Q: What does r2SCAN molecular dynamics give for one impact of a neutral 14.3 eV Xe atom on pristine platinum (111) surface (polar angle of incidence 45°, impact parameters of 0.88 Å and 1.29 Å with respect to two first-layer Pt atoms, surface temperature 0 K) (remark: not checked against measurements; one trajectory, not a mean)?
A: The final kinetic energy of the scattered Xe atom is 6.10 eV, the E_f/E_i of the scattered Xe is 42.6 %, the angle of emergence of the backscattered Xe from the normal is 53 degrees and the deflection angle of the reflected Xe from its incoming direction is 85 degrees.